Computed values

C14H12CdN8S2 (P-1) / r2SCAN+rVV10 / computed layer band gap: 2.10 eV
La8GeAs3Se4 (R-3m), (10-11) surface, ending in half a plane of La over As2Se2, 4 La and GeAsSe2 / r2SCAN+rVV10 / work function: 2.4 eV
Zn4V2O9 (P2_1), vacant O site (Va(O)), Wyckoff site 2a, (x, y, z) = (0.01, 0.18, 0.08), atomic chemical potentials minimizing the defect formation energy / r2SCAN with HSE06 band edges (remark: further charges may be stable) / formation energy with Fermi level in mid gap: 0.27 eV
Ta3N5 (Cmcm), interstitial H / hybrid DFT (HSE06) / transition level above valence band (+1/0): 2.24 eV / transition level below conduction band (+1/0): 0.00 eV
Ba2Si3O8 (P21), (001) surface, ending in O over Ba, from the bulk band edges / hybrid DFT (HSE06) / ionization potential: 6.4 eV
Y4Zr3O12 (P1) / DFT (r2SCAN) / formation energy: -3.8 eV/atom
Cu2MgTiS4 (I-42m), Al incorporated on the Mg sublattice (Al(Mg)) / hybrid DFT (HSE06) (remark: further charges may be stable) / transition level above valence band (+1/0): 1.26 eV / transition level below conduction band (+1/0): 0.69 eV
C6H2Cl4InN2S4 (Cmcm), (010) surface, ending in 2 N over 4 S and 2 Cl, from the bulk band edges / hybrid DFT (HSE06) / electron affinity: 4.8 eV
Ba2AlSbSe5 (Cmc21), Al vacancy / r2SCAN+rVV10 with HSE06 band edges (remark: further charges may be stable) / zero phonon line (electron capture at charge -2): 1.23 eV / relaxation energy (electron capture at charge -2): 0.47 eV / mean phonon energy (electron capture at charge -2): 15 meV / lower bound on the Huang Rhys factor (electron capture at charge -2): 31.6 / classical barrier to nonradiative capture (electron capture at charge -2): 0.31 eV / emission peak if radiative (electron capture at charge -2): 0.76 eV
ErAuAl (Pnma), (001) surface, top layer Er, then Au / DFT (r2SCAN) / outer atoms move out from slab middle (Er): -0.20 Å
Tl4V2O7 (thallium pyrovanadate) (P-3m1), (10-10) surface, top layer 2 Tl, then O, from the bulk band edges / DFT (r2SCAN) / ionization potential: 5.7 eV
UAl2 (uranium dialuminide) (Fd-3m), (111) surface, top layer U, then Al / DFT (r2SCAN) / work function: 3.4 eV
Sr3Te2Se (P-3m1), (10-11) surface, top layer a half-occupied layer of Se, then Sr / r2SCAN+rVV10 / surface energy: 0.7 J/m2
brownmillerite-type C2A, Li incorporated on the Ca sublattice (Li(Ca)), under the most favorable growth conditions for the defect / r2SCAN with HSE06 band edges (remark: further charges may be stable) / formation energy with Fermi level in mid gap: 0.11 eV
NiSeO3 (nickel(II) selenite) (C2/m) / r2SCAN+U+rVV10 / layer spacing in the crystal: 5.67 Å / shortest contact between layers: 3.20 Å
Ho2AlSi2 (Immm), (011) surface, ending in half a plane of Al over HoSi / DFT (r2SCAN) / outer atoms move out from slab middle (Al): -0.32 Å